Computed values

ωB97X-D3(BJ) gives the gas-phase silylation ZrF4 + SiH2Cl2 → Zr(SiHCl2)F3 + HF (remark: an atom bridges the metal and another atom in the product) a Zr-Si distance (new bond in the first product) of 2.68 Å, a Zr-Si Mayer bond order (new bond in the first product) of 0.74 and a Hirshfeld charge on the Zr in the first product of 0.79 e.